Calculated properties

Co-Ni compound Co₃Ni (space group R-3m)
functional: DFT (LDA)
remark: doubtful: it includes the strain energy of another functional's geometry
formation energy: 0.02 eV per atom

Ba-Pd compound BaPd₅ (space group F-43m)
functional: PBEsol+U+SOC
density of states within about 0.2 eV of the Fermi level: 0.761 states/eV per atom

Al₃In₂As₃Sb₂ (space group Imm2), +1.5% biaxial strain in the (001) plane
functional: hybrid DFT (HSE06)
volume: 27.8 Å³ per atom

Zr-Fe-Co compound Zr₂FeCo₂ (space group Immm)
functional: EAM (force field)
bulk modulus: 179 GPa

Cd₇STe₆ (space group R3m), +0.5% biaxial strain in the (0001) plane
functional: DFT (r2SCAN)
volume: 34.0 Å³ per atom

wolframite-type MoMnO₄, -1.5% biaxial strain in the (001) plane
functional: DFT (r2SCAN)
lattice constant a: 4.685 Å
lattice constant b: 5.645 Å
lattice constant c: 5.013 Å
density: 5.383 g/cm³
mean distance to the nearest neighbour: 1.872 Å
shortest distance from Mo to its first shell of neighbours: 1.793 Å
experiment: unstrained MoMnO4 (monoclinic, C2/m): density 4.05 g/cm³ (298 K)

V-Pt compound VPt₇ (space group Fm-3m), at 8 GPa
functional: DFT (r2SCAN)
density of states within about 0.2 eV of the Fermi level: 1.256 states/eV per atom
spin polarisation near the Fermi level: 28.80 %
largest spin moment on one atom: 1.923 μB

Al₂PoTe₂ (space group Imm2)
functional: DFT (PBEsol)
computed smallest direct gap: 0.468 eV

Os-In compound OsIn₃ (space group P4₂/mnm)
functional: DFT (PBEsol)
bulk modulus: 106 GPa

SnGeS₄ (space group P-42c)
functional: DFT (PBEsol)
density: 3.584 g/cm³
mean distance to the nearest neighbour: 2.265 Å
lattice constant a: 5.613 Å
lattice constant c: 9.400 Å
mean distance from the S site to its 2 nearest neighbours: 2.328 Å

Be₂GeSiAs₄ (space group I-4)
functional: DFT (r2SCAN)
electron effective mass: 0.31 electron masses

AgZn5 (space group P-62m)
functional: PET-OMAD-S (machine-learned potential)
volume: 14.2 Å³ per atom

3R β-CuCNS (space group R3m)
functional: DFT (LDA)
computed band gap: 1.95 eV
experiment: optical gap 3.6 eV (β, p-type, absorption edge at 345 nm, diffuse reflectance)

SrPb₂Te₃ (strontium lead telluride) (space group P-3m1)
functional: DFT (r2SCAN)
density: 6.795 g/cm³
mean distance to the nearest neighbour: 3.294 Å
lattice constant a: 4.668 Å
lattice constant c: 11.46 Å
mean distance from the Pb site to its 6 nearest neighbours: 3.286 Å

Sc-Pt-Zn compound ScPt₂Zn₂ (space group P4/mmm), on the lattice of LaPt2Zn2
functional: optB88-vdW+U
density of states within about 0.2 eV of the Fermi level: 0.562 states/eV per atom

Mg₃Sc₂O₆ (magnesium scandium oxide) (space group R3m)
functional: HSEsol
computed smallest direct gap: 4.523 eV
hole mass (harmonic mean over directions): 1.316 m_e